A random distribution of Re on the Ni sublattice of cubic Al1 Ni1 (Pm-3m, cubic) (2.8 defects per 100 lattice sites, i.e. 6% of the Ni sublattice) was studied in DFT (PBEsol), where its d_min(Re–Re) equals 2.98 angstrom, its closest Re···Ni contact equals 2.83 angstrom, its closest Re···Al contact equals 2.49 angstrom, its d_min(Ni–Ni) equals 2.77 angstrom, its closest Ni···Al contact equals 2.42 angstrom and its d_min(Al–Al) equals 2.77 angstrom.